MACE-MPA-0 (machine-learned potential) run on HgGePAs (space group Cc, no. 9) finished: Debye characteristic temperature from elastic data = 190.8 K
r2SCAN run on Cs2AlH4F (space group P4/mmm, no. 123) finished: Debye characteristic temperature from elastic data = 255.3 K
MACE-MPA-0 (machine-learned potential) run on In2B2As3Sb (space group Cm, no. 8) (remark: doubtful: it relaxed to a cell whose proportions differ from the given one's by over 8%) finished: Debye characteristic temperature from elastic data = 208.3 K
rigid-ion Morse (force field) run on ZrGe3O8 (space group P2) finished: Debye characteristic temperature from elastic data = 694.9 K